Computed values

a mean-field microkinetic model on RPBE//rev-vdW-DF2 (worse than guessing on published processes) gives Ti₅Si₃ thermal ALD with alternating TiF₄ and SiH₂Cl₂ pulses, TiF₄ first, on Ti₅Si₃(0001) with mixed Si–Ti termination (doses: 10 Pa for 2 s then 100 Pa for 10 s, with 5 s purges) (remark: this model missed its lab check; some by-products' volatility is assumed; no growth of Ti5Si3, with solid TiCl3 favoured; that may be false, as this functional puts deposition too far uphill) a net Si deposition per ALD cycle at 100 °C of 0.00 atoms/nm², a net Ti deposition per ALD cycle at 100 °C of 0.00 atoms/nm², a net Si deposition per ALD cycle at 200 °C of 0.00 atoms/nm² and a net Ti deposition per ALD cycle at 200 °C of 0.00 atoms/nm².
a mean-field microkinetic model on RPBE//rev-vdW-DF2 (worse than guessing on published processes) predicts that thermal ALD of TiSi2 on Si-terminated C49-TiSi2(021) (axes a < c < b) from Ti(N(CH3)2)3Cp, then SiH3CH3 (doses: 10 Pa for 2 s then 100 Pa for 10 s, with 5 s purges) (remark: this model missed its lab check; the model has no sink for the precursor's carbon, so any that stays limits growth; no growth of TiSi2, with solid SiC favoured; that may be false, as this functional puts deposition too far uphill; not yet steady) has a net Si deposition per ALD cycle at 400 °C of 0.022 atoms/nm² and a net Ti deposition per ALD cycle at 400 °C of 0.00 atoms/nm².